Calculations on monoclinic C2Ge2Si3Sn (Pm) (+1.2% shear, axes [001] and [010]) with GFN1-xTB (tight binding) (remark: doubtful: it relaxed to a cell whose proportions differ from the given one's by over 8%) yield a density of states within about 0.2 eV of the Fermi level of 0.238 states/eV per atom, an energy relative to the unstrained cell of 0.350 meV/atom and a shear stress of 0.582 GPa.

With GW (G0W0 from PBE), we obtain for rutile HfO2 (P42/mnm) (at a pressure of 6 GPa) a calculated band gap of 5.55 eV. Measurements on HfO2 (amorphous) at ambient pressure find a band gap of 5.7 eV (electron energy loss spectroscopy).

With PET-OMat-S (machine-learned potential), we obtain for tetragonal AlAsCo2Gd2 (P4mm) an elastic constant C44 of 32.87 GPa.

With PBEsol, we obtain for cubic O2Zr a hole mass (harmonic mean over directions) of 0.696 m_e.

With PBEsol+D3(BJ), we obtain for orthorhombic CLi (Immm) (+3% equibiaxial strain in (010), other strain components zero) a hole mass (harmonic mean over directions) of 1.596 m_e, an energy relative to the unstrained cell of 6.319 meV/atom and a mean in-plane stress, positive in tension of 2.811 GPa.

Calculations on hexagonal AlInTe3 (P63/mmc) with LDA yield a density of 5.745 g/cm³, a mean distance to the nearest neighbour of 2.759 Å, a lattice constant a of 4.499 Å, a lattice constant c of 17.30 Å and a mean distance from the Te site to its first shell of neighbours of 2.861 Å.

With PBEsol, we obtain for monoclinic HfS8Zr3 (C2/c) a mean electron mass of 0.71 electron masses.

Calculations on tetragonal NbO6ScSn2 (P4/mmm) with HSE06 yield a calculated band gap of 1.92 eV.